DFT results

crystal  space group  system  theory  remark  result
aluminum nitride  -  complex formed by a Mg dopant on an Al site and a Si dopant on an Al site, charge +1, spin 1/2, about C1 symmetry, nucleus: Al with 4 N at 1.86 to 1.91 Å, 1.91 Å from the atom with the most spin  HSE06 hybrid DFT  -  ²⁷Al nuclear quadrupole coupling constant (NQCC) 5.68 MHz; EFG asymmetry parameter η 0.50; local spin population from Voronoi analysis -0.004 electrons; l = 0 projected spin population in the atom's PAW sphere -0.003 electrons; p-orbital spin population in the atom's PAW sphere -0.005 electrons; integrated d spin density inside the atomic PAW sphere 0.004 electrons
monoclinic zirconia  -  complex formed by an Al dopant on a Zr site and an Y dopant on a Zr site, charge -1, spin 1/2, about C1 symmetry, nucleus: Al with 6 O at 1.86 to 2.12 Å, part of the defect, 1.89 Å from the atom with the most spin  DD-PBE0 on HSE06 geometries  this charge is never the stable one  ²⁷Al nuclear quadrupole coupling constant (NQCC) -3.03 MHz; local spin population from Voronoi analysis -0.005 electrons
wurtzite GaN  P63mc  Al on Ga's site next to Mn on Ga's site, charge 0, spin 2, about Cs symmetry, nucleus: Al with 4 N at 1.87 to 1.90 Å, part of the defect, 3.2 Å from the atom with the most spin  r²SCAN on HSE06 geometries  -  ²⁷Al nuclear quadrupole coupling constant (NQCC) 0.53 MHz; local spin population from Voronoi analysis 0.009 electrons
θ-alumina  C2/m  complex formed by a F dopant on an O site and a N dopant on an O site, charge -1, spin 1/2, on the O site with 3 Al at a mean 1.83 Å and the O site with 4 Al at a mean 1.93 Å, about C1 symmetry, nucleus: Al with 6 O at 1.78 to 2.04 Å, 3.23 Å from the atom with the most spin  r²SCAN on HSE06 geometries  this charge is never the stable one  ²⁷Al nuclear quadrupole coupling constant (NQCC) -8.32 MHz; local spin population from Voronoi analysis 0.015 electrons
α-quartz GeO2  P3121  Al on Ge's site next to Si on Ge's site, charge +1, spin 1, about C1 symmetry, nucleus: Al with 4 O at 1.68 to 1.84 Å, part of the defect, 1.84 Å from the atom with the most spin  r²SCAN on HSE06 geometries  -  ²⁷Al nuclear quadrupole coupling constant (NQCC) -15.9 MHz; local spin population from Voronoi analysis -0.022 electrons
ordered Hf0.5Zr0.5O2  Pc  complex formed by an Al dopant on a Zr site and a La dopant on a Hf site, polar orthorhombic phase, Hf and Zr in alternate (001) planes, charge -1, spin 1/2, about C1 symmetry, nucleus: Al with 5 O at 1.84 to 1.99 Å, part of the defect, 1.88 Å from the atom with the most spin  DD-PBE0 on HSE06 geometries  this charge is never the stable one  ²⁷Al nuclear quadrupole coupling constant (NQCC) 3.76 MHz; local spin population from Voronoi analysis -0.005 electrons